crystal; symmetry; case; method; remark; result
SbVSe4; P-6m2; +3% biaxial strain in the (11-20) plane, other dimensions held; LDA; -; net spin moment 0.15 Bohr magnetons per atom
Ga2Al2SbAs3; Fmm2; at 4 GPa; GGA-PBEsol; -; "longest center-to-vertex distance in the Al coordination polyhedron 2.584 Å; volumetric strain -5.264 %"
SnZrSe4; -; freestanding sheet, isotropic in-plane strain of +6%; GGA-PBE; -; "nearest-neighbor distance averaged over all atoms 2.751 Å; thickness between the outermost atoms 2.975 Å; shortest bond length from Se to its first coordination sphere 2.733 Å; longest center-to-vertex distance in the Se coordination polyhedron 2.879 Å"
NaBiS2; Cccm; -; r2SCAN+D3(BJ); -; relative energy E_rel (reference: I41/amd ordering) -9.216 meV per atom
ordered Cd0.5Zn0.5F2; -; freestanding sheet, +2.4% uniaxial strain along the shortest lattice vector; PBE+SOC; -; computed smallest direct gap 3.995 eV
RuPbO3; #221; lattice parameters set to BaRuO3 values; GGA-PBE; -; "nearest-neighbor distance averaged over all atoms 2.190 Å; average of the 12 shortest interatomic distances from the Pb site 2.860 Å"
FeMnCsF6; #74; -; PBE+U; -; "lattice parameter a 7.612 Å; b 7.626 Å; lattice parameter c 10.76 Å"
PtZrSn3S7; #107; -; r²SCAN; doubtful: it includes the strain energy of another functional's geometry; formation enthalpy -0.52 eV per atom